Formula, Space group, System, Method, Remark, Result, expt.
Co₂Nb₂SiGe, No. 26, superlattice period 4 + 4, BEEF-vdW, doubtful: it includes the strain energy of another functional's geometry, E_f -0.57 eV per atom, -
PtPdMo, No. 67, superlattice period 2 + 2, r2SCAN, -, density 14.59 g/cm³; mean NN distance 2.730 Å; unit cell dimension a 3.897 Å; length of lattice vector b 11.92 Å; c 7.786 Å; mean separation ⟨d⟩ between palladium and its 12 closest neighbors 2.786 Å, -
AgHgAlGaO4, P3m1, 1 + 1 superlattice, WC, -, calculated energy gap 0.00 eV, -
Ag₃Mg₃Pt₂, No. 166, superlattice period 1 + 1, TM, -, density of states within about 0.4 eV of the Fermi energy 0.362 states/eV per atom, -
HgZnBa₂O₄, No. 10, superlattice period 1 + 1, PBEsol, -, median energy of optical excitations 6.953 eV, -
V5Cr, Cmmm, -, MACE-MPA-0 (machine-learned potential), -, G_VRH 50.07 GPa; Young's modulus E in the Hill approximation 139.1 GPa; Poisson's ratio (Voigt–Reuss–Hill average) 0.389; polycrystalline longitudinal sound velocity 6.467 km s⁻¹; isotropic aggregate V_S 2.761 km s⁻¹; elastic-constant Debye temperature T_D 395.9 K, -
InBAl₄P₂Sb₄, No. 25, superlattice period 1 + 1, r2SCAN, -, mean separation ⟨d⟩ between boron and its 4 closest neighbors 2.326 Å, -
MgMo₃, No. 223, -, HSE06, -, calculated energy gap 0.00 eV, -
VCaSrO₃, No. 10, superlattice period 1 + 1, PBEsol, not the ground state, density of states within about 0.4 eV of the Fermi energy 0.369 states/eV per atom; spin polarization P close to the Fermi level 73.91 %; maximum spin magnetic moment on a single atom 2.269 Bohr magnetons, -
Zr₈TeSe₂S, No. 8, superlattice period 1 + 1, GFN1-xTB (tight binding), -, density of states within about 0.4 eV of the Fermi energy 4.231 states/eV per atom, -
TiHfY₆O₂, No. 51, superlattice period 2 + 2, PBEsol, -, calculated energy gap 0.00 eV, -
PbSnIn₄Zn₂Sr₂, No. 99, superlattice period 2 + 2, r2SCAN, -, E_f -0.38 eV per atom, -
HfNbSi, Ima2, -, PBEsol, -, density of states within about 0.4 eV of the Fermi energy 0.555 states/eV per atom, -
Hf2Ru, P4/mmm, -, TASK, -, density of states within about 0.4 eV of the Fermi energy 0.610 states/eV per atom, -
MnNb₅, No. 65, -, MS2, -, calculated energy gap 0.00 eV, -
HfCo₂Ge₂, No. 139, -, r2SCAN, -, density 10.38 g/cm³; mean NN distance 2.408 Å; unit cell dimension a 3.772 Å; c 9.927 Å; mean separation ⟨d⟩ between germanium and its 5 closest neighbors 2.304 Å, -
MnTaO₂F₄, No. 123, superlattice period 2 + 2, PBEsol, not the ground state, magnetization M 0.46 μB per atom, -
CoRuIrMgC, No. 25, superlattice period 4 + 4, r2SCAN, -, density of states within about 0.4 eV of the Fermi energy 0.679 states/eV per atom, -
ZrHfGe₄, No. 38, superlattice period 1 + 1, r2SCAN, -, mean separation ⟨d⟩ between zirconium and its 10 closest neighbors 2.896 Å, -
MgLa2N2, I4/mmm, -, PET-OMAD-S (machine-learned potential), -, mean atomic volume 19.3 Å3/atom, -
Pd₂YSiP, No. 107, -, SevenNet-l3i5 (machine-learned potential), -, G_VRH 37.89 GPa; Young's modulus E in the Hill approximation 104.0 GPa; elastic stiffness constant C11 179.3 GPa; elastic stiffness constant C12 104.1 GPa; elastic stiffness constant C13 115.6 GPa; elastic stiffness constant C33 189.3 GPa, -
zirconium titanate, No. 51, superlattice period 2 + 2, HSE06+BSE, -, exciton binding energy (lowest direct state) 0.503 eV; RI at 589 nm (incl. excitons) 2.465, "ZrTiO4 (Pbcn): refractive index 2.2 (film, at 500 nm)"
SmBiO2Br2, P4mm, 1 + 1 superlattice, r2SCAN+D3(BJ), -, magnetization M 0.83 μB per atom, -
RuNb₅Si₂, No. 115, -, MACE-MPA-0 (machine-learned potential), -, E_f -0.41 eV per atom, -
InPd₂Cu₂Li, No. 44, superlattice period 1 + 1, vdW-DF, -, density of states within about 0.4 eV of the Fermi energy 0.289 states/eV per atom, -
hafnium ditelluride, No. 186, -, SOGGA, -, density of states within about 0.4 eV of the Fermi energy 0.327 states/eV per atom, -
ZrHfC₂, No. 194, -, r2SCAN, -, density 9.563 g/cm³; mean NN distance 2.324 Å; unit cell dimension a 3.306 Å; c 10.78 Å; mean separation ⟨d⟩ between carbon and its 6 closest neighbors 2.337 Å, -
Al₂Ti₂PtRh₂, No. 160, superlattice period 1 + 1, HSE06, -, E_f -1.12 eV per atom, -
GaHf₂C, No. 166, -, r2SCAN, -, density of states within about 0.4 eV of the Fermi energy 0.267 states/eV per atom, -
NbTaNaLiSe₆, No. 38, superlattice period 2 + 2, r2SCAN, -, m_h* (harmonic average over directions) 0.873 m₀, -
FeCo2Ir2ZnGa2, P4/mmm, 2 + 2 superlattice, LDA, -, polycrystalline longitudinal sound velocity 5.400 km s⁻¹; isotropic aggregate V_S 2.796 km s⁻¹; elastic-constant Debye temperature T_D 406.5 K, -
AuTiGeSi, No. 129, -, LDA, -, density of states within about 0.4 eV of the Fermi energy 0.533 states/eV per atom, -